Calculated properties

Formula & Space group & System & Method & Remark & Result \\
\hline
Zr$_3$STe$_5$ & P3m1 & (0001) biaxial strain, ε = -1% & DFT-LDA & - & density of states within about 0.2 eV of the Fermi level 0.323 states/eV per atom \\
copper sulfide CuS$_2$ & Cmcm & P = 20 GPa & DFT-LDA & - & density of states within about 0.2 eV of the Fermi level 0.401 states/eV per atom \\
InAl3N3As & P3m1 & on the lattice of InGa3N3As & DFT (PBEsol) & - & density of states within about 0.2 eV of the Fermi level 0.113 states/eV per atom \\
lithium indium gallium arsenide Li$_4$In$_2$GaAs & R$\bar{3}$m & uniaxial strain ∥ [11$\bar{2}$0]: +1.6% & DFT (PBE) & - & density of states within about 0.2 eV of the Fermi level 0.306 states/eV per atom; energy relative to the unstrained cell 0.559 meV/atom; uniaxial stress, positive in tension 0.495 GPa \\
PdNi2 & Immm & +2% biaxial strain in the (010) plane & DFT (PBE) & - & density of states within about 0.2 eV of the Fermi level 1.592 states/eV per atom; spin polarisation near the Fermi level -81.02 %; largest spin moment on one atom 0.749 μB \\
strontium titanium niobium oxide Sr$_2$TiNbO$_6$ & P4/mmm & (001) biaxial strain, ε = -3% & DFT (PBEsol) & - & density of states within about 0.2 eV of the Fermi level 0.190 states/eV per atom \\
Li-La-In compound Li$_2$LaIn & Fm$\bar{3}$m & lattice parameters set to Li$_2$LuIn values & DFT (PBE) & doubtful & density of states within about 0.2 eV of the Fermi level 0.244 states/eV per atom; mean Fermi velocity 3.826 10⁵ m/s \\
Ti2ZrCN2 & I4/mmm & - & DFT (PBEsol) & - & density of states within about 0.2 eV of the Fermi level 0.380 states/eV per atom \\
Ti-V-Mn-Fe compound TiVMnFe & P4mm & P = 10 GPa & WC & doubtful: the average over energy may be far from the value at the Fermi level itself, and can even change the other way & density of states within about 0.2 eV of the Fermi level 0.278 states/eV per atom \\
Hf-V compound Hf$_2$V & P$\bar{3}$m1 & lattice parameters set to Hf$_2$Ta values & DFT (PBEsol) & - & density of states within about 0.2 eV of the Fermi level 1.300 states/eV per atom \\
Au-Ag-Al compound AuAgAl & R3m & shear strain of +3.6% between the [0001] and [11$\bar{2}$0] directions & TPSS & - & density of states within about 0.2 eV of the Fermi level 0.249 states/eV per atom; mean Fermi velocity 10.59 10⁵ m/s \\
ZnCNi$_3$ & Pm$\bar{3}$m & +3% (001) biaxial strain, out-of-plane dimension fixed & DFT (PBE) & - & density of states within about 0.2 eV of the Fermi level 0.853 states/eV per atom; energy relative to the unstrained cell 23.68 meV/atom \\
manganese niobium phosphide MnNbP$_2$ & P$\bar{3}$m1 & - & WC & - & density of states within about 0.2 eV of the Fermi level 0.556 states/eV per atom; mean Fermi velocity 3.295 10⁵ m/s; spin polarisation near the Fermi level -4.30 %; largest spin moment on one atom 1.745 μB \\
GaAlNAs & Pmm2 & +0.75% uniaxial strain along [100] & r2SCAN meta-GGA & doubtful & density of states within about 0.2 eV of the Fermi level 0.075 states/eV per atom \\
PbNa$_2$NP & P4/mmm & - & LDA (VWN) & - & density of states within about 0.2 eV of the Fermi level 1.063 states/eV per atom \\
GePbCSn & Pmm2 & - & optB88-vdW & - & density of states within about 0.2 eV of the Fermi level 0.271 states/eV per atom; mean Fermi velocity 6.533 10⁵ m/s \\
NbN & Fm-3m & - & rev-vdW-DF2 & - & density of states within about 0.2 eV of the Fermi level 0.497 states/eV per atom \\
Ba2RuTaO6 & P4/mmm & +3% biaxial strain in the (001) plane & WC & - & density of states within about 0.2 eV of the Fermi level 0.306 states/eV per atom; spin polarisation near the Fermi level -43.18 %; largest spin moment on one atom 0.883 μB \\
titanium vanadium molybdenum nitride Ti$_2$VMoN$_4$ & Cm & +3.6% (010) biaxial strain, out-of-plane dimension fixed & DFT-LDA & - & density of states within about 0.2 eV of the Fermi level 0.471 states/eV per atom \\
NiSi & P213 & on the lattice of RuSi & DFT (PBE) & - & density of states within about 0.2 eV of the Fermi level 0.425 states/eV per atom \\
Fe-Ru compound FeRu & P4/mmm & uniaxial strain ∥ [100]: +1% & PBE+D2 & doubtful & density of states within about 0.2 eV of the Fermi level 1.334 states/eV per atom; mean Fermi velocity 4.476 10⁵ m/s; energy relative to the unstrained cell 1.724 meV/atom; uniaxial stress, positive in tension 4.801 GPa \\
ordered In$_{0.5}$Ga$_{0.5}$P$_{0.5}$Sb$_{0.5}$ & P3m1 & - & r2SCAN meta-GGA & - & density of states within about 0.2 eV of the Fermi level 0.128 states/eV per atom \\
Rh3Co2Al5 & C2/m & - & DFT (PBEsol) & - & density of states within about 0.2 eV of the Fermi level 0.364 states/eV per atom \\
platinum tin telluride Pt$_2$SnTe$_6$ & P$\bar{3}$m1 & - & LDA (VWN) & - & density of states within about 0.2 eV of the Fermi level 0.489 states/eV per atom \\
Cu-Zr compound CuZr & Pm$\bar{3}$m & [110] axis strained by +1%, remaining dimensions unchanged & DFT (PBEsol) & - & density of states within about 0.2 eV of the Fermi level 1.379 states/eV per atom; mean Fermi velocity 2.932 10⁵ m/s; energy relative to the unstrained cell 0.751 meV/atom; uniaxial stress, positive in tension 1.775 GPa \\
WZrS3Se & P3m1 & +2.4% biaxial strain in the (0001) plane & GFN1-xTB (tight binding) & doubtful: it relaxed to a cell whose proportions differ from the given one's by over 8% & density of states within about 0.2 eV of the Fermi level 0.216 states/eV per atom; energy relative to the unstrained cell 12.84 meV/atom; mean in-plane stress, positive in tension 4.185 GPa \\
palladium cobalt germanide PdCo$_3$Ge$_4$ & Pm & - & DFT-LDA & - & density of states within about 0.2 eV of the Fermi level 0.467 states/eV per atom \\
rock salt InN & Fm$\bar{3}$m & uniaxial strain ∥ [001]: +1.5% & DFT (PBEsol) & - & density of states within about 0.2 eV of the Fermi level 0.026 states/eV per atom; energy relative to the unstrained cell 1.672 meV/atom; uniaxial stress, positive in tension 2.925 GPa \\
Ni-Au-Cu-Sn compound Ni$_4$AuCuSn$_2$ & Amm2 & - & DFT-LDA & doubtful: it relaxed to a cell whose proportions differ from the given one's by over 8% & density of states within about 0.2 eV of the Fermi level 0.515 states/eV per atom \\
nickel niobium germanide Ni$_4$NbGe$_3$ & Pm & - & LAK & - & density of states within about 0.2 eV of the Fermi level 0.555 states/eV per atom \\
platinum nickel silicide PtNiSi$_2$ & Pmn2$_1$ & - & AM05 & - & density of states within about 0.2 eV of the Fermi level 0.251 states/eV per atom \\
tantalum niobium nitride Ta$_5$NbN$_3$ & Cm & (001) biaxial strain, ε = +2% & DFT-LDA & - & density of states within about 0.2 eV of the Fermi level 0.366 states/eV per atom; energy relative to the unstrained cell 15.02 meV/atom; mean in-plane stress, positive in tension 9.308 GPa \\